Q: What does rev-vdW-DF2 give for the reaction Ru(CH3)Cp(CO)2* → RuCp(CO)2* + CH3* on Ru(0001) precovered with 1.9 (Cp) per nm² (1.59 nm² cell) (remark: this method missed its lab check on clean surfaces' barriers)?
A: The reaction barrier measured from the adsorbed reactant is 0.63 eV and the transition-state energy relative to the gas-phase reactant is -2.23 eV.

Q: What does rev-vdW-DF2 give for the reaction Mo(CH2CHCH2)Cp(CO)2* → Mo(CH2CHCH2)(CO)2* + (Cp)* on Mo(110) precovered with 11.4 O per nm² (1.75 nm² cell) (remark: this method missed its lab check on clean surfaces' barriers; the layer rearranges into a higher form than its reference, and a lower one may exist; the layer has a lower arrangement that the search missed; a lower path may have been missed; only an estimate, as no saddle converged; DFT didn't follow the whole path)?
A: The reaction barrier measured from the adsorbed reactant is 3.32 eV.

Task: estimate the rev-vdW-DF2 result for the reaction Rh(acac)(cod)* → Rh(cyclo[CCH2CH2CHCHCH2CH2CH])(acac)* + H* on Rh(211) precovered with 11.2 H per nm² (1.78 nm² cell, acac: acetylacetonate, cod: 1,5-cyclooctadiene) (remark: this method missed its lab check on clean surfaces' barriers).
Answer: reaction barrier measured from the adsorbed reactant 0.19 eV and transition-state energy relative to the gas-phase reactant -2.04 eV

Task: estimate the r²SCAN+rVV10//rev-vdW-DF2 result for AlHF(a) → AlH(a) + F(a) on the Pt(111) facet (remark: the same calculation in rev-vdW-DF2 missed its lab check; the saddle has no imaginary mode on a rigid slab).
Answer: reaction barrier measured from the adsorbed reactant 1.48 eV

Task: estimate the rev-vdW-DF2 result for the reaction AlH3(N(CH3)3)* → AlH2(N(CH3)3)* + H* on Al-terminated γ-TiAl(110) precovered with 8.8 CH3 per nm² (1.37 nm² cell) (remark: this method missed its lab check on clean surfaces' barriers; the surface itself rearranges; the layer rearranges into a lower form than its reference; it may split as it lands; counts from the reactant's rearranged layer; the search may have missed a lower arrangement of the layer; may include a further rebuilding of the surface; the layer is metastable).
Answer: reaction barrier measured from the adsorbed reactant 0.78 eV

Q: What does RPBE//rev-vdW-DF2 give for the reaction AlH(CH3)2* → Al(CH3)2* + H* on Al/Ru-terminated RuAl(110) (remark: it probably has a faster way to split)?
A: The reaction barrier measured from the adsorbed reactant is 0.23 eV and the transition-state energy relative to the gas-phase reactant is -1.75 eV.

Task: estimate the RPBE//rev-vdW-DF2 result for acac ligand detachment from Ir(acac)3* to give Ir(acac)2* + acac* on Ir(111) with Al preadsorbed at 11.2 × 10¹⁴ atoms/cm² (1.61 nm² cell, acac: acetylacetonate) (remark: the surface itself rearranges; the layer rearranges into a higher form than its reference, and a lower one may exist; the search may have missed a lower arrangement of the layer; DFT didn't follow the whole path; the reactant is unbound in this method, so this means little).
Answer: reaction barrier measured from the adsorbed reactant 0.33 eV

Task: estimate the rev-vdW-DF2 result for the surface step SiH₃SiH₂SiH₂* → SiH₂SiH₂* + SiH₃* on molybdenum/silicon-terminated tetragonal MoSi₂(110) (remark: this method missed its lab check; a bond is so stretched that an adsorbate may be little more than its pieces).
Answer: reaction barrier measured from the adsorbed reactant 0.41 eV

Task: estimate the RPBE//rev-vdW-DF2 result for the reaction Al(N(CH3)2)3I* → Al(N(CH3)2)2I* + N(CH3)2* on Al/Cu-terminated θ-CuAl2(101).
Answer: reaction barrier measured from the adsorbed reactant 0.14 eV

Q: What does RPBE//rev-vdW-DF2 give for Si₂H₆* scission to SiH₃SiH₂* + H* on Si-terminated CoSi₂ (111) precovered by 2.7 C5H5 (Cp) nm⁻² (1.49 nm² cell) (remark: the barrier may be far too high, as the path may not begin at the reactant's lowest pose; the layer rearranges into a higher form than its reference, and a lower one may exist; the search may have missed a lower arrangement of the layer; DFT didn't follow the whole path; the reactant is unbound in this method, so this means little)?
A: The reaction barrier measured from the adsorbed reactant is 0.68 eV.

Q: What does r²SCAN+rVV10//rev-vdW-DF2 give for the formation of SiH₂Cl* and Cl* from SiH₂Cl₂* on the Ni/Si-terminated NiSi(111) slab with CH₂CHCH₂ preadsorbed at a surface density of 1.7 nm⁻² (1.16 nm² cell) (remark: the same calculation in rev-vdW-DF2 missed its lab check on clean surfaces' barriers; the saddle is mainly another motion than the bond's breaking)?
A: The reaction barrier measured from the adsorbed reactant is 0.00 eV and the activation barrier for the back reaction starting from separately adsorbed products is 1.58 eV.

Q: What does rev-vdW-DF2 give for SiBrCl₂* → SiCl₂* + Br* on Si-terminated HfSi(210) (b < c < a) (remark: this method missed its lab check)?
A: The reaction barrier measured from the adsorbed reactant is 0.05 eV.

Q: What does r²SCAN+rVV10//rev-vdW-DF2 give for AlCl₂I* → AlClI* + Cl* on Al/Cu-terminated η2-CuAl(001) (axes b < c < a) (remark: the same calculation in rev-vdW-DF2 missed its lab check; the saddle is mainly another motion than the bond's breaking)?
A: The reaction barrier measured from the adsorbed reactant is 0.63 eV and the transition-state energy relative to the gas-phase reactant is -1.79 eV.

Task: estimate the r²SCAN+rVV10//rev-vdW-DF2 result for the dissociative step Si₂Cl₆* → 2 SiCl₃* on the Si-terminated Mo₃Si(110) slab precovered to 8.9 Si nm⁻² (1.35 nm² cell) (remark: the same calculation in rev-vdW-DF2 missed its lab check on clean surfaces' barriers; the path may rise further; only an estimate, as no saddle converged).
Answer: reaction barrier measured from the adsorbed reactant 0.82 eV and transition-state energy relative to the gas-phase reactant 0.21 eV

Task: estimate the RPBE//rev-vdW-DF2 result for the reaction Al(C2H5)3* → Al(C2H5)2* + C2H5* on Al/Sc-terminated Al3Sc(111) precovered with 5.2 C2H5 per nm² (1.16 nm² cell) (remark: the layer rearranges into a higher form than its reference, and a lower one may exist; the reactant is unbound in this method, so this means little).
Answer: reaction barrier measured from the adsorbed reactant 3.58 eV

Task: estimate the r²SCAN+rVV10//rev-vdW-DF2 result for the reaction Ti(CH3)2(NH3)Cp2* → Ti(CH3)2Cp2* + NH3* on N/Ti-terminated TiN(100) (remark: the same calculation in rev-vdW-DF2 missed its lab check).
Answer: reaction barrier measured from the adsorbed reactant 0.71 eV

Q: What does optB88-vdW//rev-vdW-DF2 give for the formation of CH₃CHCH* and H* from adsorbed CH₃CHCH₂ on (010)-oriented ScSi with Sc/Si surface termination (Miller indices for c < a < b) (remark: the same calculation in rev-vdW-DF2 missed its lab check)?
A: The reaction barrier measured from the adsorbed reactant is 0.83 eV and the transition-state energy relative to the gas-phase reactant is -0.04 eV.

Q: What does optB88-vdW//rev-vdW-DF2 give for cyclo[C(CHCH₃)CHCHCHCH]* → cyclo[C(CHCH₂)CHCHCHCH]* + H* on the Al-terminated (100) surface of NiAl (remark: the same calculation in rev-vdW-DF2 missed its lab check; the barrier may be too low, as DFT didn't follow the whole path)?
A: The reaction barrier measured from the adsorbed reactant is 0.81 eV and the transition-state energy relative to the gas-phase reactant is -2.56 eV.